With r2SCAN+rVV10, we obtain for a Fm-3m ScSe(100)/R-3m Sb(0001) stack, fit 2 a work of separation of 0.660 J/m², a shortest distance across of 3.05 Å and a contact potential of -1.11 eV.
Calculations on a P42/mnm IrO2(100)/I41/amd Mo2N(001) stack, fit 3 with r2SCAN+rVV10 yield a work of separation of 3.96 J/m², a shortest distance across of 1.91 Å and a contact potential of 2.23 eV.